r2SCAN predicts that cubic RhCr₃ (Pm-3n, #223) has a highest phonon frequency ω_max of 277 1/cm, an arithmetic mean of the phonon frequencies of 188 1/cm, a first-moment Debye temperature of 360 K, a max. phononic bandgap width of 0 1/cm, a vibrational zero-point energy of 34.9 meV per atom and a mass-specific isochoric heat capacity at 298 K of 0.358 J/g·K. In the lab, it shows a Debye temperature of 460 K (β A15).
r2SCAN predicts that LaTa7O19 (P-6c2) has a highest phonon frequency ω_max of 991 1/cm, an arithmetic mean of the phonon frequencies of 375 1/cm, a first-moment Debye temperature of 719 K, a max. phononic bandgap width of 45 1/cm, a vibrational zero-point energy of 69.7 meV per atom and a mass-specific isochoric heat capacity at 298 K of 0.295 J/g·K.